At the HISS level, the (100) facet of EuHBr (P4/nmm) (10.1 Å film) shows an EA of 1.40 eV.